Simulation summary

## α-cristobalite SiO2(101) with 4.9 single silanols per nm², band of the bend of OH bonded to Si (mixed with the Si-O stretch of OH bonded to Si; motion of the slab's own bonds; one mode per cell) at the reacting site before the step O-H* + SiH3(NiPr2) → O-SiH3* + HNiPr2, 1.6 nm² cell
rev-vdW-DF2 results
remark: such values missed their lab check in r2SCAN+rVV10
harmonic vibrational wavenumber ν̃: 976 cm^-1